Calculated properties

With r2SCAN+U shifted to the HSE06 gap, we obtain for BaVMoO6 (C2) an index of refraction at 589 nm for light polarized 19° from the c-axis of 2.06, a refractive index along the b axis at 589 nm of 2.40 and a n(589 nm) at 21° from the a axis of 2.40.
With r²SCAN, we obtain for RbScS2 (R-3m) a B/G ratio of 1.59, a P-wave velocity V_P of 5.38 km s⁻¹, a transverse sound velocity of 3.14 km s⁻¹, a Debye-averaged speed of sound of 3.49 km s⁻¹, a T_Debye of 358 K and a minimum phonon thermal conductivity of 0.77 W/m·K.